zinc-blende GaAs (F-43m), Bi on Ga's site, charge 0, atom: Ga with 4 As at 2.42 to 2.46 Å, 4.1 Å from the defect
functional: DFT-r2SCAN
ground-state partial charge on gallium from Bader analysis: 0.67 e
Bader charge difference Δq of Ga (defective minus pristine crystal): 0.00 e